{"formula": "amorphous oxide of In and Zn in the atomic ratio 1:3", "case": "O atom (bonded to 1 In and 2 Zn; to 1 In and 3 Zn without the defect; 3.06 Å from the defect) at an O vacancy holding two H (charge +2; as one H on metal and a hydroxyl; the missing O was bonded to 3 In and 1 Zn; nearest metals Zn at 2.1 Å, In at 2.1 Å, In at 2.2 Å, In at 2.7 Å and Zn at 2.8 Å)", "xc": "LAK on r2SCAN geometries", "remark": "such values missed their lab check; a learned potential made the glass", "quadrupole coupling C_Q of ¹⁷O [MHz]": 4.34}
{"formula": "amorphous InGaZnO4 of low density (4.75 g/cm³)", "case": "In atom (with a share of the trapped electrons; neighbours O at 2.11, 2.12 and 2.21 Å; nearest metal Zn at 2.64 Å; 1.87 Å from the defect) at an O vacancy (charge 0; the missing O was bonded to 2 In and 1 Zn; nearest metals Zn at 1.6 Å, In at 1.9 Å, In at 2.5 Å, Ga at 3.0 Å and Ga at 3.5 Å)", "xc": "r2SCAN ΔSCF", "remark": "not checked against measurements; a learned potential made the glass", "core-level In 3d binding-energy shift (relative to its element's mean in the defect-free film) [eV]": -0.15}
{"formula": "gas-phase DI process e⁻ + Sc(SH)₂ → 2e⁻ + Sc(SH)⁺ + SH", "xc": "PBE0-D3(BJ)//ωB97X-D3(BJ)", "remark": "not checked against measurements", "thermochemical threshold energy at 0 K [eV]": 10.09}
{"formula": "an isolated pair of neutral Te and Lu atoms", "case": "lowest electronic state found, head-on collision, by centre-of-mass energy", "xc": "scalar-relativistic Hartree-Fock", "remark": "not checked against measurements", "distance of closest approach (at 1 eV) [Å]": 2.138, "distance of closest approach (at 3 eV) [Å]": 2.047, "distance of closest approach (at 10 eV) [Å]": 1.851, "distance of closest approach (at 30 eV) [Å]": 1.587, "distance of closest approach (at 100 eV) [Å]": 1.263, "distance of closest approach (at 300 eV) [Å]": 0.991}